Computed values

TiNb3Pd12 [#164]; DFT-PBEsol; formation enthalpy -0.46 eV/atom
BaRuPtO6 [P-31c]; DFT-PBEsol; formation enthalpy -1.36 eV/atom